Calculations on the antipolar Pbca phase of HfO2 (σ = 0) with r2SCAN meta-GGA yield a shortest pseudocubic lattice parameter of 5.006 angstrom, a b_pc (a_pc ≤ b_pc ≤ c_pc) of 5.062 angstrom and a largest pseudocubic lattice parameter of 5.229 angstrom.
Calculations on strontium-doped ZrO2, monoclinic P21/c polymorph, 6.25% cation-site substitution, 3.12% of O sites vacant as compensation (film constrained in plane to the (001) net of the polar phase, biaxially strained by -2%, own lowest-energy orientation, alloy modeled by one Zr30Sr2O62 SQS) with DFT-LDA (remark: not checked against measurements) yield a shortest pseudocubic lattice parameter of 4.921 angstrom, a b_pc (a_pc ≤ b_pc ≤ c_pc) of 5.129 angstrom and a largest pseudocubic lattice parameter of 5.361 angstrom.
With r2SCAN meta-GGA, we obtain for ZrO2 in the tetragonal P42/nmc phase with 6.25% titanium substitution on the cation sublattice (film constrained in plane to the (111) net of the polar phase, biaxially strained by -2%, own lowest-energy orientation, alloy modeled by one Zr30Ti2O64 SQS) (remark: not checked against measurements) a shortest pseudocubic lattice parameter of 5.075 angstrom, a b_pc (a_pc ≤ b_pc ≤ c_pc) of 5.082 angstrom and a largest pseudocubic lattice parameter of 5.259 angstrom.
With GGA-PBEsol, we obtain for antipolar orthorhombic (Pbca) ZrO2 with La on 6.25% of the cation sites, Gd on 6.25% of the cation sites and compensating vacancies on 3.12% of the O sites (stress-free, one quasi-random Zr28La2Gd2O62 cell) (remark: not checked against measurements) a shortest pseudocubic lattice parameter of 5.130 angstrom, a b_pc (a_pc ≤ b_pc ≤ c_pc) of 5.144 angstrom and a largest pseudocubic lattice parameter of 5.255 angstrom.
With GGA-PBEsol, we obtain for antipolar o-ZrO2 (Pbca) with 6.25% Y cation substitution compensated by 1.56% vacancies on the O sublattice (film constrained in plane to the (111) net of the polar phase, biaxially strained by +3%, own lowest-energy orientation, alloy modeled by one Zr30Y2O63 SQS) (remark: not checked against measurements) a shortest pseudocubic lattice parameter of 5.116 angstrom, a b_pc (a_pc ≤ b_pc ≤ c_pc) of 5.156 angstrom and a largest pseudocubic lattice parameter of 5.307 angstrom.
Calculations on polar o-Hf0.5Zr0.5O2 with 3.12% of the cations replaced by Mg and 1.56% of the O sites left vacant as compensation (film constrained in plane to the (001) net of the polar phase, biaxially strained by -1%, own lowest-energy orientation, alloy modeled by one Zr16Hf15MgO63 SQS) with GGA-PBEsol (remark: not checked against measurements) yield a shortest pseudocubic lattice parameter of 4.983 angstrom, a b_pc (a_pc ≤ b_pc ≤ c_pc) of 5.101 angstrom and a largest pseudocubic lattice parameter of 5.181 angstrom.
Calculations on antipolar o-Hf0.5Zr0.5O2 (Pbca) with Ti substituted at 6.25% of the cation sites (film constrained in plane to the (001) net of the polar phase, biaxially strained by +2%, own lowest-energy orientation, alloy modeled by one Hf15Zr15Ti2O64 SQS) with r²SCAN+rVV10 (remark: not checked against measurements) yield a shortest pseudocubic lattice parameter of 4.913 angstrom, a b_pc (a_pc ≤ b_pc ≤ c_pc) of 5.119 angstrom and a largest pseudocubic lattice parameter of 5.348 angstrom.
Calculations on tetragonal (P42/nmc) HfO2 with Nd on 6.25% of the cation sites and compensating vacancies on 1.56% of the O sites (clamped to the polar phase's (001) plane at -2% biaxial strain, in its own lowest orientation, one quasi-random Hf30Nd2O63 cell) with GGA-PBEsol (remark: not checked against measurements; the tetragonal cell is distorted, and is tetragonal only on average) yield a shortest pseudocubic lattice parameter of 4.940 angstrom, a b_pc (a_pc ≤ b_pc ≤ c_pc) of 5.149 angstrom and a largest pseudocubic lattice parameter of 5.153 angstrom.
Calculations on polar o-ZrO2 with 3.12% of the cations replaced by Sr and 1.56% of the O sites left vacant as compensation (film constrained in plane to the (001) net of the polar phase, biaxially strained by +3%, own lowest-energy orientation, alloy modeled by one Zr31SrO63 SQS) with GGA-PBEsol (remark: not checked against measurements) yield a shortest pseudocubic lattice parameter of 4.966 angstrom, a b_pc (a_pc ≤ b_pc ≤ c_pc) of 5.207 angstrom and a largest pseudocubic lattice parameter of 5.425 angstrom.
Calculations on antipolar o-HfO2 (Pbca) with 9.38% Pb cation substitution compensated by 4.69% vacancies on the O sublattice (stress-free, Hf29Pb3O61 SQS supercell, one configuration) with r2SCAN meta-GGA (remark: not checked against measurements) yield a shortest pseudocubic lattice parameter of 5.047 angstrom, a b_pc (a_pc ≤ b_pc ≤ c_pc) of 5.141 angstrom and a largest pseudocubic lattice parameter of 5.272 angstrom.
With DFT-LDA, we obtain for aluminum-doped ZrO2, monoclinic P21/c polymorph, 6.25% cation-site substitution, 1.56% of O sites vacant as compensation (film constrained in plane to the (001) net of the polar phase, biaxially strained by +3%, own lowest-energy orientation, alloy modeled by one Zr30Al2O63 SQS) (remark: not checked against measurements) a shortest pseudocubic lattice parameter of 5.054 angstrom, a b_pc (a_pc ≤ b_pc ≤ c_pc) of 5.150 angstrom and a largest pseudocubic lattice parameter of 5.345 angstrom.
With r2SCAN meta-GGA, we obtain for Sr-doped, O-deficient tetragonal HfO2 (P42/nmc) with Sr on 9.38% of cation sites and compensating vacancies on 4.69% of O sites (stress-free, Hf29Sr3O61 SQS supercell, one configuration) (remark: not checked against measurements; the tetragonal cell is distorted, and is tetragonal only on average) a shortest pseudocubic lattice parameter of 5.120 angstrom, a b_pc (a_pc ≤ b_pc ≤ c_pc) of 5.132 angstrom and a largest pseudocubic lattice parameter of 5.173 angstrom.